Calculations on Cd3AsI3 (space group Cmc21) with r²SCAN yield a high-frequency dielectric constant ε∞ (r2SCAN) of 5.42.
Calculations on Zr7Sn2C6 (space group P-3m1) with r²SCAN yield a magnetic moment of 0.0 μB per atom.
With r2SCAN+rVV10, we obtain for AgCdAuSnS4 (space group I-4, no. 82) a calculated VBM–CBM gap of 0.3 eV.
With DD-r2SCANH with spin-orbit coupling, we obtain for CuAl2VN4 (space group I-42m, no. 121) a lowest direct band-to-band transition energy minus band gap in DD-r2SCANH of 0.18 eV.
With derived from HSE06, and from the study of self-trapping (r2SCAN, with the carrier's self-interaction removed), with any spin-orbit correction, we obtain for Nb4O9(O2) (space group P1, no. 1) a calculated energy gap, corrected for any spin-orbit coupling, minus the depth of the self-trapped hole (STH) state measured from the VBM of 1.25 eV.
With r²SCAN, we obtain for the (0001) surface of Re2N (space group P63/mmc) a surface energy γ of 1.2 J m⁻².
Calculations on a neutral O monovacancy (VO) in MnHfO3 (space group Pba2, no. 32) (O-rich conditions) with r2SCAN+U yield a defect formation enthalpy ΔHf of 6.3 eV.
Calculations on K40Cu7SbO16Se8 (space group Fmm2) with HSEsol yield a calculated VBM–CBM gap of 1.6 eV.
Calculations on YNi4Zn2 (space group I4/mmm, no. 139) with r²SCAN yield a crystal density of 8.01 g/cm³, an E_hull (compound itself excluded from the hull) of 100 meV/atom, a cohesive energy Ec of 3.93 eV atom⁻¹ and a total density of states (TDOS) at EF of 0.66 per eV per atom.
Calculations on Tl3BaCdTa3O14 (space group R-3m, no. 166) with GGA-PBEsol yield a bulk modulus of 144 GPa.
With r²SCAN, we obtain for ZrFeSb (space group F-43m, no. 216) a mean atomic volume of 20 Å³/atom.
Calculations on SrHg2In (space group Fm-3m, no. 225) with r2SCAN+rVV10 yield a crystal density of 9.67 g/cm³, an E_hull (compound itself excluded from the hull) of 12 meV/atom, a cohesive energy Ec of 2.00 eV atom⁻¹ and a total density of states (TDOS) at EF of 0.43 per eV per atom.
Calculations on the (10-1) surface of BaIrO4 (space group P-1, no. 2) with r²SCAN yield a surface energy γ of 0.4 J m⁻².
Calculations on Sm2HfN3 (space group C2/c, no. 15) with r²SCAN yield a crystal density of 10.04 g/cm³, an E_hull (compound itself excluded from the hull) of 42 meV/atom and a total density of states (TDOS) at EF of 0.18 per eV per atom.
Calculations on Ca7La16BeSn8O48 (space group P1, no. 1) with HSE yield a formation energy from the elements of -2.9 eV atom⁻¹.
Calculations on Rb3Ho2I9 (space group P63/m, no. 176) with r2SCAN+rVV10 yield a crystal density of 3.59 g/cm³ and an E_hull (compound itself excluded from the hull) of 42 meV/atom.
Calculations on monoclinic GaAlO3 with derived from a search for surface states (r2SCAN) yield a surface-to-bulk band gap ratio (semilocal DFT) of 98 %.
With r²SCAN, we obtain for the (11-3) surface of AgNi2O4 (space group P2/m) an electron work function of 6.0 eV.
With r2SCAN+rVV10, we obtain for the (100) surface of Tl3TaSe4 (thallium tantalum selenide) (space group I-43m, no. 217) a surface energy γ of 0.3 J m⁻².
With HSE, we obtain for TlScO3 (space group R-3, no. 148) a formation energy from the elements of -2.1 eV atom⁻¹.
With r²SCAN, we obtain for La2CdAsP3 (space group P21) a modulus of rigidity (G) of 40 GPa and an elastic modulus (E) of 100 GPa.
Calculations on the (01-13) surface of MgZrAs2 (space group P-3m1, no. 164) with r²SCAN yield a surface energy γ of 1.0 J m⁻².
With r²SCAN, we obtain for Nb3Cu2Tl2 (space group P2/m, no. 10) a mean atomic volume of 20 Å³/atom.
Calculations on Zr3SnO7 (space group Pmmn, no. 59) with DD-r2SCANH with spin-orbit coupling yield a lowest direct band-to-band transition energy minus band gap in DD-r2SCANH of 0.16 eV.
With r²SCAN, we obtain for HfFeSb (space group F-43m) a modulus of rigidity (G) of 75 GPa and an elastic modulus (E) of 187 GPa.
Calculations on LiFe7Co16Sn7P (space group F-43m, no. 216) with r²SCAN yield a crystal density of 8.88 g/cm³, an E_hull (compound itself excluded from the hull) of 71 meV/atom, a cohesive energy Ec of 4.34 eV atom⁻¹ and a total density of states (TDOS) at EF of 0.14 per eV per atom.
Calculations on CrTi23O48 (space group Cm, no. 8) with r2SCAN+U yield a bulk modulus of 196 GPa.
Calculations on the (130) surface of Pt3PbSb2 (space group Cmcm, no. 63) with r²SCAN yield an electron work function of 4.5 eV.
With r2SCAN+rVV10, we obtain for the (102) surface of MnBrCl (space group Pmmn, no. 59) a surface energy γ of 0.2 J m⁻².
Calculations on YCoAl (space group Pnma, no. 62) with GGA-PBEsol yield a modulus of rigidity (G) of 38 GPa and an elastic modulus (E) of 102 GPa.
With r²SCAN, we obtain for the (100) surface of Rh5Ge3 (space group Pbam, no. 55) an electron work function of 4.5 eV.
With RPBE, we obtain for famatinite Cu3SbS4 (remark: −0.72 eV on another face) a hydrogen adsorption energy calculated with the RPBE functional of -0.49 eV.